Simulation summary

Ta(110) with 3.3 F/nm² on the terrace, etch step *TaOF + *F → TaOF2(g) (the Ta is an adatom, and takes F from the terrace), periodic surface cell, 1.23 nm² in area
functional: r²SCAN+rVV10
Ta-F distance at the transition state (a bond that the reaction forms): 2.31 Å
Ta-F distance at the transition state (a bond that the reaction breaks): 3.53 Å
lower bound on the transition state's imaginary frequency: 81 cm-1